Relaxed structures from a DFT study of these cases:
- solid Gd(C13H28N3)3 (C13H28N3 has SMILES CC(C)N=C([N-]C(C)C)N(C(C)C)C(C)C); molecular crystal, hypothetical packing copied from the Ce analogue
- gaseous Gd(C13H28N3)3 (C13H28N3 has SMILES CC(C)N=C([N-]C(C)C)N(C(C)C)C(C)C); hypothetical packing copied from the Ce analogue

They can include metastable forms, forms that only their symmetry keeps from distorting, and reference structures, such as a clean host or a free molecule. Many lattices were held, and may come from another functional.

The crystal (Gd(C13H28N3)3), relaxed in rev-vdW-DF2 with the lattice free:
{"group": "P2_1/c", "cell": {"a": 13.139, "b": 19.622, "c": 18.63, "beta": 110.5}, "sites": [["C", "4e", 0.0099, 0.217, 0.5102], ["C", "4e", 0.0347, 0.0132, 0.8336], ["C", "4e", 0.0355, 0.7366, 0.0744], ["C", "4e", 0.0475, 0.1238, 0.045], ["C", "4e", 0.0522, 0.0443, 0.6164], ["C", "4e", 0.0804, 0.7205, 0.955], ["C", "4e", 0.1153, 0.2103, 0.762], ["C", "4e", 0.1204, 0.6368, 0.2973], ["C", "4e", 0.1276, 0.1756, 0.0334], ["C", "4e", 0.1347, 0.5106, 0.1584], ["C", "4e", 0.1531, 0.6643, 0.735], ["C", "4e", 0.1584, 0.0081, 0.8751], ["C", "4e", 0.1595, 0.5572, 0.1008], ["C", "4e", 0.1672, 0.2407, 0.2207], ["C", "4e", 0.186, 0.5273, 0.4529], ["C", "4e", 0.1875, 0.0974, 0.4611], ["C", "4e", 0.1944, 0.2147, 0.6061], ["C", "4e", 0.2239, 0.594, 0.3127], ["C", "4e", 0.2337, 0.6065, 0.74], ["C", "4e", 0.2397, 0.1635, 0.5011], ["C", "4e", 0.241, 0.1903, 0.2784], ["C", "4e", 0.2443, 0.1522, 0.0751], ["C", "4e", 0.2464, 0.5943, 0.6625], ["C", "4e", 0.2539, 0.5645, 0.8935], ["C", "4e", 0.2561, 0.026, 0.7851], ["C", "4e", 0.3195, 0.6265, 0.377], ["C", "4e", 0.3425, 0.6099, 0.8831], ["C", "4e", 0.343, 0.6803, 0.9196], ["C", "4e", 0.3557, 0.1696, 0.5002], ["C", "4e", 0.389, 0.076, 0.9008], ["C", "4e", 0.3907, 0.1462, 0.9371], ["C", "4e", 0.4095, 0.7438, 0.1606], ["C", "4e", 0.425, 0.7299, 0.7413], ["C", "4e", 0.4391, 0.6132, 0.7907], ["C", "4e", 0.4526, 0.5306, 0.0863], ["C", "4e", 0.4763, 0.0044, 0.3347], ["C", "4e", 0.4809, 0.0543, 0.2726], ["C", "4e", 0.4953, 0.5537, 0.5904], ["C", "4e", 0.4993, 0.2223, 0.1984], ["Gd", "4e", 0.3428, 0.1191, 0.7045], ["H", "4e", 0.0022, 0.5418, 0.6307], ["H", "4e", 0.0046, 0.0371, 0.1784], ["H", "4e", 0.0164, 0.0406, 0.7788], ["H", "4e", 0.0229, 0.5217, 0.924], ["H", "4e", 0.0254, 0.2316, 0.3975], ["H", "4e", 0.0304, 0.076, 0.6578], ["H", "4e", 0.0353, 0.1632, 0.5136], ["H", "4e", 0.0374, 0.6382, 0.4864], ["H", "4e", 0.0486, 0.7067, 0.8938], ["H", "4e", 0.0511, 0.6167, 0.2493], ["H", "4e", 0.0586, 0.1194, 0.1062], ["H", "4e", 0.0594, 0.1748, 0.7212], ["H", "4e", 0.0606, 0.073, 0.0244], ["H", "4e", 0.0666, 0.7109, 0.5825], ["H", "4e", 0.0688, 0.2386, 0.7915], ["H", "4e", 0.0732, 0.6524, 0.6918], ["H", "4e", 0.0853, 0.5823, 0.0627], ["H", "4e", 0.0883, 0.078, 0.5843], ["H", "4e", 0.096, 0.6405, 0.3479], ["H", "4e", 0.0969, 0.5413, 0.192], ["H", "4e", 0.1014, 0.2119, 0.1775], ["H", "4e", 0.1033, 0.0917, 0.4595], ["H", "4e", 0.1042, 0.7029, 0.1046], ["H", "4e", 0.1156, 0.1762, 0.9712], ["H", "4e", 0.1161, 0.728, 0.4601], ["H", "4e", 0.1363, 0.6891, 0.2823], ["H", "4e", 0.141, 0.6722, 0.7899], ["H", "4e", 0.143, 0.5017, 0.4865], ["H", "4e", 0.1464, 0.6847, 0.9849], ["H", "4e", 0.1601, 0.5809, 0.447], ["H", "4e", 0.1666, 0.5807, 0.6202], ["H", "4e", 0.1717, 0.5857, 0.8659], ["H", "4e", 0.1784, 0.1796, 0.8046], ["H", "4e", 0.1818, 0.7127, 0.7187], ["H", "4e", 0.1864, 0.0956, 0.4017], ["H", "4e", 0.188, 0.0611, 0.8863], ["H", "4e", 0.1917, 0.2073, 0.469], ["H", "4e", 0.1938, 0.5272, 0.0647], ["H", "4e", 0.1948, 0.1628, 0.3087], ["H", "4e", 0.1969, 0.5591, 0.7526], ["H", "4e", 0.2192, 0.5968, 0.1302], ["H", "4e", 0.2347, 0.0533, 0.4921], ["H", "4e", 0.2455, 0.5963, 0.2606], ["H", "4e", 0.2551, 0.5127, 0.8713], ["H", "4e", 0.2572, 0.1028, 0.0514], ["H", "4e", 0.2611, 0.1455, 0.1368], ["H", "4e", 0.2658, 0.7075, 0.8925], ["H", "4e", 0.2679, 0.5603, 0.9551], ["H", "4e", 0.2735, 0.5255, 0.4862], ["H", "4e", 0.2764, 0.6398, 0.6416], ["H", "4e", 0.2767, 0.1523, 0.2507], ["H", "4e", 0.3029, 0.5521, 0.6653], ["H", "4e", 0.3036, 0.1886, 0.0681], ["H", "4e", 0.3038, 0.631, 0.4311], ["H", "4e", 0.3081, 0.2178, 0.3215], ["H", "4e", 0.3081, 0.1627, 0.9318], ["H", "4e", 0.3347, 0.6781, 0.3599], ["H", "4e", 0.3452, 0.7292, 0.7489], ["H", "4e", 0.3562, 0.6749, 0.9812], ["H", "4e", 0.3571, 0.7223, 0.6156], ["H", "4e", 0.3571, 0.0384, 0.9318], ["H", "4e", 0.3574, 0.1641, 0.4417], ["H", "4e", 0.3685, 0.5372, 0.0847], ["H", "4e", 0.3729, 0.6925, 0.1518], ["H", "4e", 0.3908, 0.0022, 0.3322], ["H", "4e", 0.3914, 0.2193, 0.5228], ["H", "4e", 0.394, 0.5962, 0.3879], ["H", "4e", 0.4071, 0.1294, 0.5367], ["H", "4e", 0.409, 0.712, 0.9143], ["H", "4e", 0.4183, 0.2215, 0.2038], ["H", "4e", 0.4212, 0.586, 0.9152], ["H", "4e", 0.4246, 0.1845, 0.9083], ["H", "4e", 0.4254, 0.0385, 0.2155], ["H", "4e", 0.4358, 0.5559, 0.2289], ["H", "4e", 0.4414, 0.1457, 0.9985], ["H", "4e", 0.4433, 0.5527, 0.5294], ["H", "4e", 0.4513, 0.0052, 0.5405], ["H", "4e", 0.458, 0.106, 0.2841], ["H", "4e", 0.4597, 0.5894, 0.6209], ["H", "4e", 0.4692, 0.6698, 0.2954], ["H", "4e", 0.4819, 0.5804, 0.0739], ["H", "4e", 0.4888, 0.7403, 0.1526], ["H", "4e", 0.489, 0.2402, 0.1403], ["H", "4e", 0.4957, 0.5023, 0.6145], ["N", "4e", 0.1083, 0.2449, 0.0559], ["N", "4e", 0.2136, 0.5203, 0.3252], ["N", "4e", 0.2289, 0.2213, 0.6824], ["N", "4e", 0.2344, 0.0214, 0.709], ["N", "4e", 0.243, 0.165, 0.5801], ["N", "4e", 0.321, 0.0782, 0.8198], ["N", "4e", 0.3384, 0.6158, 0.8028], ["N", "4e", 0.4714, 0.6614, 0.7521], ["N", "4e", 0.4883, 0.063, 0.6797]]}

A free molecule (39 C, 1 Gd, 84 H and 9 N atoms), relaxed in rev-vdW-DF2:
133
pbc="F F F"
H -2.841 -3.576 -0.503
H -3.699 -4.499 -1.764
H -2.895 -2.963 -2.171
H -1.615 -4.266 -4.044
H -2.457 -5.754 -3.538
H -0.682 -5.72 -3.608
H 1.409 -5.154 -3.388
H 2.83 -5.04 -2.316
H 1.986 -3.561 -2.84
H 0.145 -6.224 0.062
H 1.751 -6.563 -0.621
H 0.308 -6.767 -1.632
H 3.095 4.673 -2.787
H 3.826 3.986 -4.256
H 4.821 4.23 -2.811
H 5.474 1.672 -3.004
H 4.411 1.534 -4.424
H 4.16 0.464 -3.019
H 4.052 5.014 -0.654
H 4.317 4.607 1.058
H 2.7 4.398 0.335
H 5.924 1.665 -0.683
H 6.191 3.036 0.419
H 5.986 3.33 -1.316
H -1.654 3.785 2.23
H -3.106 4.815 2.33
H -2.973 3.577 1.057
H -5.277 2.658 1.888
H -5.295 3.911 3.155
H -5.463 2.198 3.599
H -5.18 0.043 3.791
H -4.233 -1.284 4.515
H -4.113 -0.951 2.768
H -2.299 1.758 5.644
H -3.154 0.29 6.166
H -4.08 1.669 5.546
H 0.828 0.149 -3.299
H 0.898 -0.878 -4.768
H 1.7 -1.403 -3.262
H -2.629 -1.427 -3.602
H -1.598 -0.936 -4.973
H -1.762 0.127 -3.55
H 1.861 -3.748 1.595
H 0.856 -4.209 2.996
H 1.224 -2.493 2.686
H -1.291 -1.914 2.664
H -1.591 -3.63 3.083
H -2.399 -2.895 1.669
H 0.248 3.972 0.24
H -1.217 3.217 -0.433
H -0.69 4.825 -1.02
H 0.312 2.549 -3.857
H -0.584 4.034 -3.429
H -1.196 2.439 -2.917
H 3.922 0.54 2.132
H 4.802 -0.959 1.722
H 3.061 -1.018 2.101
H 2.533 -2.149 -0.185
H 4.308 -2.189 -0.434
H 3.244 -1.448 -1.663
H 1.587 2.762 3.883
H 0.569 3.231 2.492
H 1.776 1.934 2.304
H -0.06 -0.567 4.505
H 1.146 0.599 5.114
H 1.444 -0.283 3.594
H -4.894 -0.778 -0.638
H -3.158 -0.904 -1.056
H -3.71 -1.319 0.585
H -3.801 2.821 -0.721
H -4.972 1.633 -1.351
H -3.259 1.548 -1.841
H -1.599 -5.585 -1.27
H 1.463 -4.157 -0.485
H 2.472 2.278 -3.167
H 3.899 2.249 0.666
H -3.184 3.154 4.08
H -2.123 -0.141 4.011
H -0.423 -2.646 -3.554
H -0.51 -4.305 0.904
H 1.399 3.765 -1.93
H 4.328 0.326 -0.357
H -0.751 1.824 4.048
H -4.327 1.05 1.005
N -0.331 -3.948 -1.489
N 3.26 2.313 -1.278
N -2.87 1.452 2.927
N -0.598 -1.547 -1.767
N -0.102 -2.33 0.3
N 0.896 1.813 -1.295
N 2.252 0.511 -0.02
N -0.652 0.804 2.209
N -2.258 0.988 0.62
C -2.817 -3.874 -1.562
C -1.571 -5.125 -3.356
C 1.84 -4.607 -2.535
C 0.76 -6.14 -0.847
C 3.82 3.933 -3.156
C 4.439 1.485 -3.323
C 3.78 4.306 0.143
C 5.642 2.708 -0.477
C -2.747 3.798 2.109
C -4.954 2.891 2.914
C -4.213 -0.482 3.758
C -3.148 1.096 5.417
C 0.814 -0.89 -3.668
C -1.688 -0.924 -3.875
C 0.991 -3.455 2.203
C -1.462 -2.921 2.248
C -0.34 3.835 -0.681
C -0.282 3.037 -3.069
C 3.846 -0.424 1.605
C 3.395 -1.587 -0.581
C 1.046 2.379 3.001
C 0.666 0.204 4.204
C -3.869 -0.63 -0.259
C -3.937 1.765 -0.998
C -1.553 -4.666 -1.889
C 0.934 -4.686 -1.295
C 3.455 2.508 -2.726
C 4.137 2.854 -0.224
C -3.426 2.81 3.055
C -3.038 0.474 4.022
C -0.476 -1.594 -3.221
C -0.278 -3.321 1.354
C 0.503 3.142 -1.758
C 3.504 -0.229 0.126
C 0 1.327 3.403
C -3.637 0.823 0.173
C -0.362 -2.615 -0.992
C 2.144 1.552 -0.867
C -1.933 1.101 1.916
Gd -0.104 0.049 0.001

A free molecule (39 C, 1 Gd, 84 H and 9 N atoms), relaxed in rev-vdW-DF2:
133
pbc="F F F"
H -2.849 -3.645 -0.658
H -3.706 -4.507 -1.961
H -2.897 -2.956 -2.296
H -1.617 -4.176 -4.224
H -2.462 -5.684 -3.789
H -0.686 -5.649 -3.852
H 1.409 -5.099 -3.597
H 2.824 -5.04 -2.513
H 1.986 -3.535 -2.97
H 0.291 -6.789 -1.925
H 0.125 -6.328 -0.207
H 1.731 -6.641 -0.902
H 3.058 4.732 -2.588
H 3.761 4.112 -4.101
H 4.783 4.288 -2.664
H 5.425 1.739 -2.988
H 4.333 1.667 -4.392
H 4.107 0.537 -3.032
H 4.062 4.972 -0.459
H 4.353 4.484 1.228
H 2.724 4.316 0.523
H 5.918 1.622 -0.676
H 6.21 2.941 0.481
H 5.974 3.314 -1.235
H -2.154 2.137 5.511
H -3.146 0.841 6.22
H -3.933 2.224 5.441
H -4.346 -0.85 4.772
H -4.277 -0.703 2.996
H -5.233 0.459 3.956
H -2.844 4.045 4.289
H -3.071 4.977 2.791
H -1.62 3.961 2.993
H -5.499 2.126 2.296
H -5.325 3.891 2.438
H -5.182 2.875 3.882
H 0.822 0.202 -3.28
H 0.9 -0.754 -4.795
H 1.703 -1.345 -3.315
H -2.625 -1.369 -3.659
H -1.595 -0.825 -5.011
H -1.758 0.182 -3.548
H 1.849 -3.91 1.45
H 0.84 -4.408 2.835
H 1.218 -2.684 2.578
H -1.299 -2.093 2.571
H -1.61 -3.822 2.928
H -2.405 -3.034 1.536
H 0.26 3.916 0.459
H -1.219 3.179 -0.209
H -0.702 4.809 -0.752
H -0.631 4.128 -3.186
H -1.234 2.509 -2.742
H 0.262 2.667 -3.695
H 3.969 0.39 2.111
H 4.831 -1.1 1.635
H 3.095 -1.159 2.037
H 2.542 -2.217 -0.276
H 4.312 -2.245 -0.552
H 3.23 -1.467 -1.74
H 1.678 2.506 3.854
H 0.652 3.011 2.482
H 1.809 1.67 2.273
H -0.116 -0.738 4.524
H 1.155 0.371 5.114
H 1.393 -0.54 3.6
H -4.902 -0.796 -0.654
H -3.166 -0.99 -1.047
H -3.752 -1.352 0.596
H -3.665 2.769 -0.76
H -4.909 1.641 -1.372
H -3.209 1.462 -1.88
H -1.611 -5.62 -1.513
H 1.449 -4.242 -0.649
H 2.422 2.36 -3.065
H 3.919 2.149 0.734
H -2.196 0.062 4.115
H -3.297 2.966 1.454
H -0.412 -2.585 -3.666
H -0.52 -4.431 0.735
H 1.373 3.789 -1.729
H 4.332 0.266 -0.391
H -0.685 1.68 4.056
H -4.291 1.028 0.967
N -0.338 -3.98 -1.652
N 3.246 2.306 -1.192
N -2.807 1.549 2.847
N -0.597 -1.569 -1.832
N -0.098 -2.438 0.199
N 0.88 1.809 -1.183
N 2.262 0.436 -0.016
N -0.664 0.616 2.231
N -2.215 0.899 0.597
C -2.823 -3.894 -1.729
C -1.575 -5.065 -3.576
C 1.836 -4.594 -2.717
C 0.743 -6.203 -1.109
C 3.775 4.009 -3.005
C 4.383 1.569 -3.295
C 3.8 4.229 0.309
C 5.644 2.655 -0.418
C -3.071 1.545 5.376
C -4.306 -0.132 3.937
C -2.699 4.023 3.2
C -4.946 2.926 2.809
C 0.815 -0.819 -3.697
C -1.685 -0.856 -3.913
C 0.98 -3.631 2.066
C -1.472 -3.085 2.119
C -0.346 3.808 -0.453
C -0.323 3.116 -2.877
C 3.878 -0.554 1.551
C 3.397 -1.64 -0.666
C 1.109 2.142 2.982
C 0.647 -0.008 4.213
C -3.877 -0.676 -0.265
C -3.864 1.72 -1.031
C -1.561 -4.675 -2.09
C 0.924 -4.731 -1.486
C 3.414 2.567 -2.633
C 4.144 2.794 -0.131
C -3.052 0.754 4.064
C -3.439 2.845 2.54
C -0.472 -1.55 -3.286
C -0.286 -3.463 1.218
C 0.479 3.158 -1.573
C 3.515 -0.306 0.084
C 0.028 1.138 3.408
C -3.598 0.775 0.144
C -0.363 -2.669 -1.102
C 2.137 1.523 -0.8
C -1.902 1.025 1.899
Gd -0.092 -0.05 -0.005
